zinc substituting for aluminum near the interface of amorphous Al2O3 on amorphous InGaZnO4, a-Al2O3 side, 5.0 Å from interface 1, site with 5 O nearest neighbors by HSE (remark: one site in one model; the glass itself may hold the carrier; this method missed its lab check) → transition level above valence band of amorphous InGaZnO4 (+1/0) 0.50 eV, transition level below conduction band of amorphous InGaZnO4 (+1/0) 2.13 eV, transition level above valence band of amorphous Al2O3 (+1/0) 0.28 eV, transition level below conduction band of amorphous Al2O3 (+1/0) 5.15 eV
C on O's site near the interface of amorphous SiO2 on amorphous InGaZnO4 (model 2), 3.4 Å into the amorphous InGaZnO4 from interface 2 by HSE (remark: one site in one model; a metastable level; the glass itself may hold the carrier; this method missed its lab check) → transition level above valence band of amorphous InGaZnO4 (-1/-2) 2.55 eV
oxygen interstitial near the heterointerface of an amorphous HfO2 film on amorphous InGaZnO4, 6.9 Å into the amorphous InGaZnO4 layer from interface #2, charge-0 geometry bonded to 1 In + 1 O + 1 Zn, charge--2 geometry bonded to 1 Ga + 3 Zn by HSE (remark: one site in one model; a metastable level; the glass itself may hold the carrier; includes a wider rearrangement of the stack; the defect moves or rebonds away from this site; not converged with the cell's size; its depth differs with its charge; this method missed its lab check) → transition level above valence band of amorphous InGaZnO4 (-1/-2) 0.93 eV, transition level below conduction band of amorphous InGaZnO4 (-1/-2) 1.69 eV, transition level above valence band of amorphous HfO2 (-1/-2) 0.37 eV, transition level below conduction band of amorphous HfO2 (-1/-2) 5.19 eV